{"formula": "trigonal NbWSSe3", "sg": "P3m1, No. 156", "case": "(0001)-plane biaxial strain: -2%", "xc": "PBE+D3(BJ)", "density of states within about 0.2 eV of the Fermi level [states/eV per atom]": 0.501, "energy relative to the unstrained cell [meV/atom]": 11.79, "mean in-plane stress, positive in tension [GPa]": -4.757}
{"formula": "tetragonal Fe2Pt3Ni3", "sg": "P4mm, No. 99", "case": "(001)-plane biaxial strain: +1.5%", "xc": "GGA-PBEsol", "density of states within about 0.2 eV of the Fermi level [states/eV per atom]": 0.941, "spin polarisation near the Fermi level [%]": -53.80, "largest spin moment on one atom [μB]": 3.051, "energy relative to the unstrained cell [meV/atom]": 4.781, "mean in-plane stress, positive in tension [GPa]": 3.940}
{"formula": "hexagonal AgTe", "sg": "P63mc, No. 186", "xc": "DFT-LDA", "density of states within about 0.2 eV of the Fermi level [states/eV per atom]": 0.757, "mean Fermi velocity [10⁵ m/s]": 4.909}
{"formula": "NiO", "case": "nanosheet, in-plane ε_xx = ε_yy = +0.75%", "xc": "DFT-LDA", "density of states within about 0.2 eV of the Fermi level [states/eV per atom]": 0.947, "spin polarisation near the Fermi level [%]": -25.04, "largest spin moment on one atom [μB]": 0.631, "energy relative to the unstrained cell [meV/atom]": 1.812, "mean in-plane stress, positive in tension [N/m]": 1.059}
{"formula": "monoclinic SrHfSb6", "sg": "Cm, No. 8", "xc": "RPBE", "density of states within about 0.2 eV of the Fermi level [states/eV per atom]": 0.476}
{"formula": "Ag2CdPb", "sg": "Fm-3m", "xc": "DFT-LDA", "density of states within about 0.2 eV of the Fermi level [states/eV per atom]": 0.317, "mean Fermi velocity [10⁵ m/s]": 11.77}
{"formula": "tetragonal W2N", "sg": "I41/amd, No. 141", "case": "fixed Ti2N cell", "xc": "GGA-PBEsol", "density of states within about 0.2 eV of the Fermi level [states/eV per atom]": 0.721}
{"formula": "rhombohedral Nb2Si3C5", "sg": "R3m, No. 160", "xc": "GGA-PBEsol", "density of states within about 0.2 eV of the Fermi level [states/eV per atom]": 0.375}
{"formula": "L21 CrCo2Al", "xc": "DFT-LDA", "density of states within about 0.2 eV of the Fermi level [states/eV per atom]": 1.061, "mean Fermi velocity [10⁵ m/s]": 1.216, "spin polarisation near the Fermi level [%]": 95.44, "largest spin moment on one atom [μB]": 1.385}
{"formula": "BaCrSb2", "sg": "I4/mmm", "case": "+2.4% uniaxial strain along [100]", "xc": "r²SCAN", "density of states within about 0.2 eV of the Fermi level [states/eV per atom]": 0.729, "largest spin moment on one atom [μB]": 3.752}
{"formula": "orthorhombic CdSnSSe", "sg": "Amm2, No. 38", "case": "under 6 GPa pressure", "xc": "r2SCAN+D3(BJ)", "density of states within about 0.2 eV of the Fermi level [states/eV per atom]": 0.185, "mean Fermi velocity [10⁵ m/s]": 4.990}
{"formula": "ReAsF", "sg": "P-6m2", "case": "at 1 GPa", "xc": "rev-vdW-DF2", "density of states within about 0.2 eV of the Fermi level [states/eV per atom]": 0.708}
{"formula": "orthorhombic TiWSiGe", "sg": "Pmm2, No. 25", "xc": "GGA-PBEsol", "density of states within about 0.2 eV of the Fermi level [states/eV per atom]": 0.424}
{"formula": "orthorhombic CoPtGeSi", "sg": "Pmn21, No. 31", "xc": "GGA-PBEsol", "density of states within about 0.2 eV of the Fermi level [states/eV per atom]": 0.223}
{"formula": "RbBiRu2O6", "sg": "P4/mmm", "xc": "vdW-DF2", "density of states within about 0.2 eV of the Fermi level [states/eV per atom]": 0.549}
{"formula": "NbS2", "case": "nanosheet", "xc": "r²SCAN", "density of states within about 0.2 eV of the Fermi level [states/eV per atom]": 0.601}
{"formula": "tetragonal HfZr2TaN4", "sg": "P4mm, No. 99", "case": "fixed HfZr2VN4 cell", "xc": "GGA-PBE", "density of states within about 0.2 eV of the Fermi level [states/eV per atom]": 0.335}
{"formula": "orthorhombic Cd3SnS4", "sg": "Cmmm, No. 65", "xc": "GGA-PBEsol", "density of states within about 0.2 eV of the Fermi level [states/eV per atom]": 0.144}
{"formula": "trigonal Ga4N3P", "sg": "P3m1, No. 156", "xc": "GGA-PBE", "density of states within about 0.2 eV of the Fermi level [states/eV per atom]": 0.055}
{"formula": "tetragonal TiMoN", "sg": "I-4m2, No. 119", "case": "(001)-plane biaxial strain: +0.8%", "xc": "DFT-LDA", "density of states within about 0.2 eV of the Fermi level [states/eV per atom]": 0.549}
{"formula": "cubic Cu3Au", "sg": "Pm-3m, No. 221", "case": "fixed Ag3Au cell", "xc": "GGA-PBEsol", "density of states within about 0.2 eV of the Fermi level [states/eV per atom]": 0.341}
{"formula": "monoclinic GaAl6", "sg": "C2/m, No. 12", "xc": "revPBE+D3(BJ)", "remark": "doubtful: the k-mesh, or the interpolation on it, may be too coarse", "density of states within about 0.2 eV of the Fermi level [states/eV per atom]": 0.391}
{"formula": "dhcp Al", "case": "under 3 GPa pressure", "xc": "rSCAN", "density of states within about 0.2 eV of the Fermi level [states/eV per atom]": 0.360, "mean Fermi velocity [10⁵ m/s]": 13.57}
{"formula": "fcc Ba", "xc": "PBE+D3(BJ)", "density of states within about 0.2 eV of the Fermi level [states/eV per atom]": 1.674, "shear modulus (Hill average) [GPa]": 4.29, "Young's modulus (Hill average) [GPa]": 11.00, "elastic constant C11 [GPa]": 9.62, "elastic constant C12 [GPa]": 7.78, "elastic constant C44 [GPa]": 10.33, "measured": "Ba (Im-3m): shear modulus 5 GPa; Ba (bcc, Im-3m): Young's modulus 13 GPa"}